{"formula": "Hf₆WSi", "sg": "Pm-3", "xc": "r2SCAN+rVV10", "mean atomic volume [Å3/atom]": 19.6}
{"formula": "AgCu₂In₅", "sg": "Cm", "case": "under biaxial strain of -1.6% in the (001) plane", "xc": "PBEsol", "mean atomic volume [Å3/atom]": 19.8}
{"formula": "V₃Al", "sg": "P6₃/mmc", "xc": "HSEsol", "mean atomic volume [Å3/atom]": 13.4}
{"formula": "Pt5Ni4Au", "sg": "P4/mmm", "xc": "PET-OMat-S (machine-learned potential)", "mean atomic volume [Å3/atom]": 14.0}
{"formula": "C₄H₁₆Cl₆N₂Pt", "sg": "Immm", "case": "-0.8% [100] uniaxial strain", "xc": "r2SCAN+D3(BJ)", "mean atomic volume [Å3/atom]": 13.2}
{"formula": "Pb₇STe₆", "sg": "C2/m", "case": "under biaxial strain of +0.5% in the (001) plane", "xc": "GFN1-xTB (tight binding)", "mean atomic volume [Å3/atom]": 29.0}
{"formula": "Sr2CaPBi", "sg": "P4/mmm", "case": "at 1.5 GPa", "xc": "r2SCAN+D4", "mean atomic volume [Å3/atom]": 34.4}
{"formula": "InB₂P₂Sb", "sg": "P3m1", "xc": "PBEsol", "mean atomic volume [Å3/atom]": 17.9}
{"formula": "NpGa₃", "sg": "P4/mmm", "case": "+0.75% [110] uniaxial strain", "xc": "PBEsol", "remark": "not the ground state", "mean atomic volume [Å3/atom]": 18.5}
{"formula": "Hf₄SnS₄Se₆", "sg": "P3m1", "case": "+1% [1-100] uniaxial strain", "xc": "r2SCAN+rVV10", "mean atomic volume [Å3/atom]": 24.4}
{"formula": "Sc5Sb", "sg": "Cmmm", "case": "at 0.5 GPa", "xc": "CHGNet 0.3.0 (machine-learned potential)", "mean atomic volume [Å3/atom]": 23.3}
{"formula": "ScGaAl2O6", "sg": "P-3m1", "case": "+3% uniaxial strain along [0001]", "xc": "PET-OMat-S (machine-learned potential)", "mean atomic volume [Å3/atom]": 10.4}